First-principles data

Within DFT-r2SCAN, the AgHf (001) surface (#129) (19.6 Å film) is found to have a N(E) within ~0.2 eV of EF of 0.736 states/eV per atom.
A neutral Al vacancy (site 3 of 3) in Ti2AgAl3 (Amm2) (36-atom cell) was studied in DFT-r2SCAN, where its mean outward NN displacement Δr around the defect equals -0.005 Å and its maximum displacement of a host atom from its unrelaxed position equals 0.088 Å.
Within DFT-HSE06, the (110) surface of YZrCo2 (P4/mmm) (9.0 Å film) is found to have a computed bandgap of 0.0 eV.
Within DFT-r2SCAN, the PdZrSc₂ (110) surface (#123) (9.3 Å film) is found to have a ⟨dNN⟩ of 2.818 Å, a separation of the film's two opposite outermost atomic planes of 6.910 Å and a minimum interatomic distance of 2.712 Å.
Within DFT-r2SCAN, the Rb₃As₂ (110) surface (#15) (18.9 Å film) is found to have a surface energy γ of 0.2 J m⁻².
Within DFT-PBEsol, AgFeSc₂ (#123) is found to have a N(E) within ~0.4 eV of EF of 0.597 states/eV per atom.
Within DFT-PBEsol, the Pt₂YGe (112̄0) surface (#194) (10.8 Å film) is found to have a N(E) within ~0.2 eV of EF of 0.509 states/eV per atom.
the SnTiS₂Se₂ (110) surface (#44) (10.2 Å film) was studied in DFT-PBEsol, where its computed bandgap equals 0.5 eV.
A manganese dopant on a cobalt site (Mn(Co)) (site 2 of 2) in NiPt₅Co₄ (#123) (25% Mn) was studied in DFT (LDA), where its N(E) within ~0.4 eV of EF equals 1.365 states/eV per atom, its degree of spin polarisation around EF equals -33.00 %, its total spin moment ms of the cell equals 11.51 μ_B and its highest spin moment of any atom equals 3.339 μ_B.
Within DFT-PBEsol, Bi₃In₃Se₃S₅ (#1) is found to have an atomic volume of 28 A^3/atom.
Within DFT-PBEsol, the Cr₂MoW₃ (110) surface (#123) (4.3 Å film) is found to have a WF of 4.7 eV.
Within DFT-PBEsol, neutral interstitial copper (Cuᵢ) in CuAg₃ (#129) (32-atom cell) is found to have a N(E) within ~0.4 eV of EF of 0.277 states/eV per atom.
Within DFT-HSE06, a neutral missing copper atom (V(Cu)) (next to 1 Au, 1 Cu and 6 Sn) in Sn₆InCu₃Au₂ (#8) (36-atom cell, from the pure elements) (remark: doubtful: it includes the strain energy of another functional's geometry) is found to have a defect formation energy of 0.4 eV.
Within HSE12s, the Ga₂Gd (112̄0) surface (#191) (4.2 Å film) (remark: doubtful: it includes the strain energy of another functional's geometry) is found to have a surface energy γ of 1.3 J m⁻².
Pt₃CoPd₄Fe (#8) was studied in HISS, where its net magnetic moment μ equals 1.0 Bohr magnetons per atom.
Cd substituting for Zn in BaPtZn (P63/mmc) (1 in 12) was studied in DFT-r2SCAN, where its a-axis length equals 4.452 Å, its c-axis lattice parameter equals 18.41 Å, its avg. dopant–NN distance (3 neighbors) equals 2.707 Å and its volumetric strain based on volume per atom equals 0.976 %.
Within PET-MAD-S 1.6 (machine-learned potential), neutral antisite tantalum on the rhodium sublattice (Ta(Rh)) in Rh₂V₃Ta₃ (#155) (32-atom cell, from the pure elements) is found to have a defect formation energy of 1.5 eV.
Within r2SCAN+rVV10, Cd substituting for Li in LiBa2AgP2 (P-6m2) (1 in 4) is found to have a computed widest band gap in the vicinity of the Fermi level of 0.367 eV and a computed E_LUMO − E_HOMO of 0.000 eV.
An yttrium dopant on a calcium site (Y(Ca)) (6-fold site) in Cu₂Ca₃ (#127) (1 in 18) was studied in HISS, where its N(E) within ~0.4 eV of EF equals 0.560 states/eV per atom.
the NiZrGe (100) surface (#62) (6.5 Å film) was studied in DFT-PBEsol, where its WF equals 4.4 eV.
Within DFT-r2SCAN, a mercury dopant on an indium site (Hg(In)) in AlGaInN₃ (#9) (1 in 6) is found to have a computed widest band gap in the vicinity of the Fermi level of 1.475 eV.
InAu₆Cu₂ (#71) was studied in DFT-r2SCAN (remark: doubtful: two programs disagree under PBEsol), where its c-axis lattice parameter equals 9.150 Å.
Cd₄MgS₃Te₂ (#119) was studied in HSE12s, where its computed minimum direct energy gap equals 1.775 eV.
FeCo9 (P-6m2) was studied in DFT-HSE06, where its formation energy from the elements equals 0.0 eV atom⁻¹.
the GaAg₃Au₃ (0001) surface (#176) (11.8 Å film) was studied in DFT-r2SCAN (remark: doubtful: it includes the strain energy of another functional's geometry), where its surface energy γ equals 0.8 J m⁻².
Within DFT (LDA), a (100) film of Sc2Zn2Sn (about 10 Å thick (on the ordered crystal's own axes)) is found to have a N(E) within ~0.2 eV of EF of 0.751 states/eV per atom.
Neutral interstitial oxygen (Oᵢ) in nickel sulfate (#63) (48-atom cell) was studied in DFT-r2SCAN (remark: not the ground state), where its maximum displacement of a host atom from its unrelaxed position equals 0.840 Å.
Within DFT (LDA), the AlB₂P₂As (100) surface (#5) (5.1 Å film) is found to have a CBM depth below vacuum of 5.0 eV.
Within PBEsol+SOC, the NiTbSb₂ (100) surface (#129) (4.3 Å film) is found to have a net magnetic moment μ of 1.5 Bohr magnetons per atom.
SnPb₃S₄ (#11) was studied in r2SCAN+rVV10, where its computed minimum direct energy gap equals 0.426 eV.
Within DFT-r2SCAN, a neutral missing lithium atom (V(Li)) in Mn₂GaLiO₆ (#146) (40-atom cell) is found to have a mean outward NN displacement Δr around the defect of 0.044 Å and a maximum displacement of a host atom from its unrelaxed position of 0.053 Å.
the PdRhLaSi₂ (100) surface (#119) (4.1 Å film) was studied in PBEsol+DMFT, where its maximum dynamically screened moment of a d shell in the paramagnetic state equals 0.052 μ_B, its largest instantaneous d-shell magnetic moment equals 1.153 μ_B and its quasiparticle mass enhancement factor m*/mb equals 1.019.